DFT results

At the HSE06 level, CaSc2O4 [Pnma] shows a calculated least direct gap of 5.22 eV.
According to r2SCAN, the Hᵢ defect in Ni₄Ga₃Al [Im-3m, no. 229] has a binding energy of one added H atom of -0.95 eV, a volume that one added H atom takes up of 4.0 Å³ and a change of the cell's net moment with one H atom added of 0.00 μB.
According to r2SCAN+D4, Hg₃Bi₂Sb₂ [R-3m, no. 166] has a shear modulus of 11 GPa and a Young's modulus of 30 GPa.
At the r2SCAN level, a (100) slab of Zr₆Pd₁₆Zn₇ [Fm-3m, no. 225] shows a surface energy of 1.53 J/m².